Computed values

Crystal  Case  Functional  Remark  Energetically favoured charge state [e]
Rh_i in amorphous TeO2  Fermi level at mid-gap  DD-PBE0 on r²SCAN geometries  not checked against measurements; a learned potential made the glass; no lower charge was tried  1